DFT results

[DFT (r2SCAN)] Ta₅Nb₄ [Fmmm], -1.5% uniaxial strain along [010]: mean atomic volume = 18.0 Å3/atom
[MACE-MPA-0 (machine-learned potential)] BeZrIrAl [F-43m]: mean atomic volume = 14.9 Å3/atom